Simulation summary

The etch step *NH2 + *NH → *N + NH3(g) (NH3 forming from NH2 and a neighbouring NH; once the site has reacted with 3 HBr) on clean (100) surface of TiN (1.16 nm² cell) was studied in RPBE//r2SCAN+rVV10 (remark: not checked against measurements; a higher saddle may lie on the way; its electronic state is in doubt; the initial surface may have a lower form; the reference surface relaxed to a lower form; the saddle covers only a later part of the step; the saddle covers only part of the step), where its reverse barrier from the adsorbed products equals 1.73 eV.
Within r2SCAN+rVV10, the reaction H2O(g) → OH* + H* (dissociative adsorption; OH goes to the Ga atom and H to the As atom) at two bonded surface atoms (bare Ga and bare As) on clean GaAs(110) (1.35 nm² cell) (remark: not checked against measurements) is found to have an E_ads before reaction (negative = bound) of -0.97 eV, a reaction energy from separated reactants to product of -0.06 eV and an energy of the product at the best site found, relative to the separated reactants of -0.54 eV.
Within PBEsol on HSE06 geometries, an O vacancy (charge 0; 2.5 Å into the amorphous SiO2 from the interface at the C face (000-1) of 4H-SiC; nearest its centre are Si at 1.3 Å, Si at 1.4 Å and O at 2.3 Å) in a stack of SiO2/4H-SiC stack with (0001) and (000-1) interfaces (remark: atoms' shifts narrowly missed their lab check; one small model of the interface) is found to have a defect-induced O 1s core-level binding energy shift (initial-state approximation, single atom at 2.6 Å from the defect centre, highest-valued of 3 groups there) of 0.09 eV, a change in initial-state O 1s binding energy caused by the defect at one atom 2.8 Å from its centre of 0.06 eV, a change in initial-state C 1s binding energy caused by the defect at one atom 3.0 Å from its centre of 0.08 eV, a change in initial-state O 1s binding energy caused by the defect at one atom 3.1 Å from its centre of 0.01 eV, a change in initial-state Si 2p binding energy caused by the defect at one atom 3.2 Å from its centre of 0.06 eV and a change in initial-state O 1s binding energy caused by the defect at one atom 3.2 Å from its centre of 0.07 eV.
the reaction HCHO* → HCO* + H* on Ir(111) precovered with 2.9 PF3 per nm² (1.03 nm² cell) was studied in harmonic transition-state theory on optB88-vdW//rev-vdW-DF2 (remark: the same calculation in rev-vdW-DF2 missed its lab check on clean surfaces' barriers; any barrier to entering the layer is left out; the saddle is mainly another motion than the bond's breaking), where its log10 of the reactive uptake coefficient at 300 °C, excluding site blocking by the layer equals 0.0.
Within r2SCAN, the Ba-F pair (Ba_Hf–F_i) in m-hafnium oxide (in its lowest form at each charge) (remark: not checked against measurements) is found to have a defect relaxation volume in charge state -3 at EF = E_VBM of 27.3 Å³, a trace of the relaxation volume tensor for q = -3, EF at the CBM of 24.7 Å³, a dΔE_f/dε for (001) in-plane biaxial strain (positive in tension), q = -3, εF = 0 at the VBM of -380 meV/% and a rate of change of formation energy with axial tensile strain, stress applied along [100] only, charge -3, electron chemical potential at the valence band maximum of -222 meV/%.
Within PBEsol, a random distribution of Cr on the W sublattice of tungsten (space group Im-3m) (6.0 per 100 lattice sites) is found to have an electronic density of states at the Fermi energy, N(EF) of 0.48 states/(eV atom).
Within HSE06 on r2SCAN geometries, an O atom (bonded to 1 In and 2 Ga; 2.70 Å from the defect) at an O vacancy holding one H (charge +1; as H on metal; the missing O was bonded to 1 In and 2 Ga; nearest metals Ga at 1.7 Å, Ga at 1.8 Å, In at 2.6 Å, Ga at 3.3 Å and In at 3.7 Å) in a-InGaO (In:Ga = 1:5) (remark: such values missed their lab check; a learned potential made the glass) is found to have a ¹⁷O QCC (C_Q) of 4.32 MHz.
the Si-C bond-breaking step in wet etching of low-k OSG (modeled by the Si(CH3)(OH)2-CH3 cluster) by aqueous F⁻ (3 further explicit waters, etchant at 1 mol/L, associative path) was studied in DLPNO-CCSD(T)/CBS//B3LYP-D4 plus ωB97M-V/SMD solvation (remark: this method missed its lab check; the change with temperature is unreliable), where its common logarithm of the transition-state theory (TST) rate per bond per second in 1 molar etchant at 80 °C equals -13.7.
gaseous Mo(NH3)⁻ (sextet, in loosely held pieces, anion of: amminemolybdenum) was studied in ωB97X-D3(BJ), where its d(Mo–N) equals 3.728 Å.
Within harmonic transition-state theory on r2SCAN+rVV10//rev-vdW-DF2, the reaction HfCp2Cl2* + SiCl3* → HfCp2Cl* + SiCl4* on Si-terminated HfSi(210) (axes b < c < a) (remark: the same calculation in rev-vdW-DF2 missed its lab check on barriers; only an estimate, as no saddle converged; further bonds break past the saddle) is found to have a log10 of the forward reaction rate per site in s⁻¹ at unit coverages and 200 °C of -10.2, a log10 of the forward reaction rate per site in s⁻¹ at unit coverages and 300 °C of -6.0 and a log10 of the forward reaction rate per site in s⁻¹ at unit coverages and 400 °C of -3.1.
Within HSE06, the Mo-vacancy pair (MoIn–VIn) in bixbyite indium oxide (space group Ia-3) (charge +1, spin 1/2, on the In site with 6 O at a mean 2.18 Å and the In site with 6 O at a mean 2.19 Å, about C1 symmetry, nucleus: Mo with 6 O at 1.75 to 2.20 Å, part of the defect, 5.45 Å from the atom with the most spin) (remark: not checked against measurements; this charge is never the stable one) is found to have a ⁹⁵Mo quadrupolar coupling constant CQ of -6.92 MHz and a quadrupole asymmetry parameter of 0.37.
The band of the rock of CH3 bonded to N (mixed with the antisymmetric N-C stretch of CH3 bonded to N; the 2nd highest in wavenumber of 4 such; 2 modes per cell) at the reacting site before the step O-H* + O-SiMe2(NMe2)* → (O)2SiMe2* + HNMe2 (earlier: SiMe2(NMe2)2 binds at O-H and loses NMe2 as HNMe2) on amorphous SiO2 with 4.1 OH/nm² (1.5 nm² cell) was studied in r2SCAN+rVV10 (remark: not checked against measurements; one small patch, and a learned potential made the glass), where its infrared band strength per cell for out-of-plane polarisation equals 48 km/mol.
Within LAK on r2SCAN geometries, a Ga atom (bonded to 4 O at 1.84 to 1.91 Å) in In-Ga-Zn oxide (amorphous, 1:4:1 metal atomic ratio) (defect-free, quenched sample 5) (remark: such values missed their lab check; a learned potential made the glass) is found to have a nuclear quadrupole coupling constant C_Q of ⁷¹Ga of -14.6 MHz.
Within one-shot HSE06 on r2SCAN+rVV10 orbitals and geometries, an unsupported (0001) slab of corundum-type α-Al2O3 (space group R-3c) containing 7 cation layers (indexed on a 4.8 × 4.8 × 13.0 Å cell, 2×2 cell, bare, doped with 2 Mg for Al and 1 O vacancy per 78 Å² cell, dopants in the second cation layer) (remark: not checked against measurements; the k-mesh can miss a band edge) is found to have a depth of the valence band maximum below the vacuum level of the face near the dopants of 7.37 eV, an ionization energy I of the face farther from the dopants of 7.48 eV, an electron affinity χ on the dopant side of 1.88 eV, an EEA at the face opposite the dopant side of 1.99 eV and a calculated VBM–CBM gap (counting any surface states) of 5.49 eV.
Within r2SCAN, an added C atom (bonded to 2 O at 1.27 to 1.30 Å and 1 N at 1.32 Å; 1.3 Å outside the electrode's outer plane) at interstitial C (1.3 Å outside the electrode's outer plane) in a stack of monoclinic ZrO2(010) between TiN(001) electrodes with 5.5 more O per nm² (remark: one small model of the interface) is found to have a carbon net charge from Bader partitioning of the ground-state density of 2.04 e.
Within transition-state theory on HSE06-D3(BJ)//r2SCAN+rVV10, the reaction O-TiCl3* + H2O → O-TiCl2(OH)* + HCl (co-reactant's ligand exchange; following O-H* + TiCl4 → O-TiCl3* + HCl; the grafted Ti is bonded to two O and one OH of the surface) on amorphous Ta2O5 with a surface OH density of 4.7 nm⁻² (1.27 nm² cell) (remark: r2SCAN+rVV10 missed its lab check on barriers; a higher saddle may lie on the way; one patch of a glass that a learned potential made; the barrier may be largely the molecule's release from another site; the products lie above the transition state) is found to have a log_10 r for barrier crossing from the gas phase (r in s⁻¹ per unoccupied site, p = 1 Torr, T = 200 °C) of 0.5, a log_10 r for barrier crossing from the gas phase (r in s⁻¹ per unoccupied site, p = 1 Torr, T = 300 °C) of 0.8, a log_10 r for barrier crossing from the gas phase (r in s⁻¹ per unoccupied site, p = 1 Torr, T = 400 °C) of 1.0, a log10 surface reaction rate constant (s⁻¹, from the adsorbed state, 100 °C) of -0.4, a log10 surface reaction rate constant (s⁻¹, from the adsorbed state, 200 °C) of 2.3 and a log10 surface reaction rate constant (s⁻¹, from the adsorbed state, 300 °C) of 4.1.
Within r2SCAN, an In atom (bonded to 5 O; 3.09 Å from the defect) at interstitial H (charge -1; as H on metal; nearest metals In at 1.8 Å, Zn at 2.6 Å, In at 3.1 Å, Zn at 3.1 Å and Zn at 3.1 Å) in a-InZnO (In:Zn = 1:1) (remark: such values missed their lab check, which had only other elements; a learned potential made the glass; usually not the lowest form at this charge) is found to have a quadrupole coupling constant C_Q of ¹¹⁵In of 214 MHz and a η (EFG) of 0.72.
Within r2SCAN on r2SCAN+rVV10 geometries, a free-standing (001) film of 6 cation layers cut from monoclinic (P21/c) Hf0.5Zr0.5O2 (Hf and Zr in alternate planes, 2×1 cell, bare, doped with 1 Be for Hf and 1 O vacancy per 53 Å² cell, dopants in the outermost cation layer at the face with the lower vacuum level before doping) (remark: the same calculation in r2SCAN+rVV10 missed its lab check) is found to have a Be segregation energy relative to the film centre, negative when favourable of -1.788 eV per Be.
the reaction of SiHBr3 with H2 to form SiH2Br2 and HBr in the gas phase was studied in transition-state theory with Eckart tunneling on r2SCAN-D4//ωB97X-D3(BJ) (remark: the same calculation in ωB97M-V missed its lab check on rates), where its log10(k∞/cm³ molecule⁻¹ s⁻¹) at 100 °C equals -40.7, its log10(k∞/cm³ molecule⁻¹ s⁻¹) at 200 °C equals -34.5, its log10(k∞/cm³ molecule⁻¹ s⁻¹) at 300 °C equals -30.4 and its log10(k∞/cm³ molecule⁻¹ s⁻¹) at 400 °C equals -27.6.
Within r2SCAN, In_B at the As core of the 90° Shockley partial dislocation in boron arsenide (space group F-43m) (Burgers vector 1/6⟨112⟩, line along ⟨110⟩, glide plane (111), core structure: glide set, with the double-period reconstruction, one defect per 13.5 Å of line) (remark: not checked against measurements; includes the potential of a charged line, which depends on the cell) is found to have a (0/-2) transition level above the bulk valence band maximum for the defect at the dislocation core of 0.47 eV.
Within HSE06 on r2SCAN geometries, ZnO (hexagonal, P63mc) with 6.25% Pb occupancy on the Zn site (2.6×10²¹ cm⁻³) (periodic array of neutral dopants, at the undoped r2SCAN lattice, no spin-orbit coupling) (remark: not checked against measurements; the conduction band edge is ill-defined) is found to have a shift of the lowest split CBM level upon doping of -2.128 eV, a lowest-sublevel spectral weight of the split conduction band minimum (CBM) of 38 %, a doping-induced shift of the second-lowest level of the split conduction band edge of 0.895 eV and a spectral weight of the second-lowest level formed by splitting of the conduction band edge Ec of 54 %.
Within PBEsol, a Ba substitutional on Zn (BaZn) in wurtzite zinc oxide (space group P63mc) (neutral) is found to have a distance between Ba and its 3 nearest O neighbours of 2.40 Å, a Ba–O bond-stretching force constant (3 nearest O neighbours) of 6.2 eV/Å², a Ba–O distance (4th nearest O atom) of 2.46 Å and a bond-stretching force constant k between Ba and its 4th closest O atom of 4.7 eV/Å².
Ge migration by the interstitial mechanism in Ta4N5 (space group I4/m) was studied in RPBE on r2SCAN geometries (remark: not checked against measurements; a lower path may be missing), where its migration barrier Em (∥ [001]) equals 3.25 eV, its upper bound on the 3D migration barrier equals 4.23 eV and its solution energy at the highest saddle point, relative to bulk Ge equals 8.21 eV.
Within r2SCAN with HSE06 band edges, a Mn substitutional on Ta (MnTa) in tantalum(V) nitride (space group Cmcm) (on the 8f site with 6 N neighbours at a mean 2.09 Å) (remark: a lower state may be missing; this method missed its lab check on levels) is found to have a no-phonon line energy for hole trapping by the defect in charge state -2 of 1.78 eV, a Franck-Condon shift dFC for capture of a hole by a center of charge -2 of 0.58 eV, a mean energy of the phonons coupled to hole capture by a centre of charge -2 of 60 meV, a lower bound on the electron–phonon coupling strength (Huang–Rhys S) for hole capture at defect charge -2 of 9.7, a classical activation energy for non-radiative capture of a hole by the defect with charge -2 of 0.61 eV and a full width at half maximum of the emission band at room temperature for hole capture at charge -2 of 0.49 eV.